Compound  Symmetry  Method  Result
MgHfCoPt  F$\bar{4}$3m, #216  r²SCAN+SOC  local orbital moment on Pt for spin quantisation along the a axis 0.008 Bohr magnetons
GdYCBr$_2$  P3m1, #156  r²SCAN+SOC  m$_L$(Gd) with spins along the c direction 0.010 Bohr magnetons; local orbital moment on Gd for spin quantisation along the a axis 0.011 Bohr magnetons
MgFe$_2$B$_4$  Immm, #71  r²SCAN+SOC  m$_{orb}$(Fe) for M ∥ b 0.047 Bohr magnetons; local orbital moment on Fe for spin quantisation along the a axis 0.037 Bohr magnetons
AgMnV$_2$O$_7$  C2, #5  r²SCAN+SOC  orbital moment μ$_L$ of Ag for spins parallel to [0.53 0 1] 0.002 Bohr magnetons; orbital moment μ$_L$ of Mn for spins parallel to [0.53 0 1] -0.005 Bohr magnetons; orbital moment μ$_L$ of V for spins parallel to [0.53 0 1] -0.001 Bohr magnetons
MnPt$_3$  I4/mmm, #139  r²SCAN+SOC  m$_L$(Mn) with spins along the c direction 0.028 Bohr magnetons; local orbital moment on Mn for spin quantisation along the a axis 0.029 Bohr magnetons
RbFe(SO$_4$)$_2$  P$\bar{3}$, #147  r²SCAN+SOC  orbital moment μ$_L$ of Fe for spins parallel to [1 0.02 0.03] 0.015 Bohr magnetons; orbital moment μ$_L$ of Fe for spins parallel to [0.48 1 0.11] 0.015 Bohr magnetons
CoIrPt$_6$  I4/mmm, #139  r²SCAN+SOC  m$_L$(Co) with spins along the c direction 0.049 Bohr magnetons; m$_L$(Ir) with spins along the c direction 0.096 Bohr magnetons; local orbital moment on Co for spin quantisation along the a axis 0.033 Bohr magnetons; local orbital moment on Ir for spin quantisation along the a axis 0.044 Bohr magnetons
MnRh$_4$Sn$_2$  R$\bar{3}$m, #166  r²SCAN+SOC  m$_L$(Mn) with spins along the c direction 0.022 Bohr magnetons; local orbital moment on Mn for spin quantisation along the a axis 0.023 Bohr magnetons
Ti2V  P21/m  r²SCAN+SOC  orbital moment μ$_L$ of V for spins parallel to [−0.28 0 1] -0.020 Bohr magnetons
Sc$_2$Co$_3$Ru  R$\bar{3}$m, #166  r²SCAN+SOC  m$_L$(Sc) with spins along the c direction -0.016 Bohr magnetons; m$_L$(Ru) with spins along the c direction 0.040 Bohr magnetons; local orbital moment on Sc for spin quantisation along the a axis -0.012 Bohr magnetons; local orbital moment on Ru for spin quantisation along the a axis 0.039 Bohr magnetons
MgMnF$_5$  P2$_1$/c, #14  r²SCAN+SOC  m$_{orb}$(Mn) for M ∥ b -0.007 Bohr magnetons
Mn$_2$PtSb$_6$  P$\bar{3}$1m, #162  r²SCAN+SOC  m$_L$(Mn) with spins along the c direction 0.025 Bohr magnetons; m$_L$(Sb) with spins along the c direction 0.003 Bohr magnetons; μ$_{orb}$ of Mn (spins ∥ [1 $\bar{1}$ 0]) 0.032 Bohr magnetons; μ$_{orb}$ of Sb (spins ∥ [1 $\bar{1}$ 0]) 0.002 Bohr magnetons
Zr$_2$TiBi  P4/mmm, #123  r²SCAN+SOC  m$_L$(Ti) with spins along the c direction -0.046 Bohr magnetons
Ti$_3$WCo$_2$  P4/mmm, #123  r²SCAN+SOC  μ$_{orb}$ of W (spins ∥ [110]) -0.015 Bohr magnetons; μ$_{orb}$ of Co (spins ∥ [110]) 0.051 Bohr magnetons
TiVCrFe  P4mm, #99  r²SCAN+SOC  local orbital moment on Cr for spin quantisation along the a axis -0.005 Bohr magnetons; local orbital moment on Fe for spin quantisation along the a axis 0.039 Bohr magnetons
VMoCoPt  Pmmm  r²SCAN+SOC  m$_L$(Co) with spins along the c direction 0.025 Bohr magnetons
Mn$_4$Fe$_2$Ga$_3$  P$\bar{3}$m1, #164  r²SCAN+SOC  m$_L$(Fe) with spins along the c direction 0.050 Bohr magnetons; local orbital moment on Fe for spin quantisation along the a axis 0.046 Bohr magnetons
Zr4FePt  I422  r²SCAN+SOC  local orbital moment on Zr for spin quantisation along the a axis -0.006 Bohr magnetons; local orbital moment on Pt for spin quantisation along the a axis 0.023 Bohr magnetons
Fe$_3$Rh  P4/mmm, #123  r²SCAN+SOC  m$_L$(Rh) with spins along the c direction 0.061 Bohr magnetons; local orbital moment on Rh for spin quantisation along the a axis 0.061 Bohr magnetons
ZrTi$_3$Mn$_2$  P4/mmm, #123  r²SCAN+SOC  m$_L$(Mn) with spins along the c direction 0.011 Bohr magnetons; local orbital moment on Mn for spin quantisation along the a axis 0.013 Bohr magnetons
FeIr$_5$  Amm2, #38  r²SCAN+SOC  local orbital moment on Fe for spin quantisation along the a axis 0.100 Bohr magnetons; m$_{orb}$(Fe) for M ∥ b 0.084 Bohr magnetons
BaMnAsF  P4/nmm  r²SCAN+SOC  m$_L$(Mn) with spins along the c direction 0.017 Bohr magnetons; local orbital moment on Mn for spin quantisation along the a axis 0.013 Bohr magnetons
Cu$_2$NiSe$_4$  P$\bar{1}$, #2  r²SCAN+SOC  orbital moment μ$_L$ of Ni for spins parallel to [1 −0.71 0.92] 0.041 Bohr magnetons; orbital moment μ$_L$ of Ni for spins parallel to [−0.96 1 0.78] 0.039 Bohr magnetons
ScMo$_2$Fe$_9$  R$\bar{3}$m, #166  r²SCAN+SOC  m$_L$(Mo) with spins along the c direction 0.005 Bohr magnetons; local orbital moment on Mo for spin quantisation along the a axis 0.009 Bohr magnetons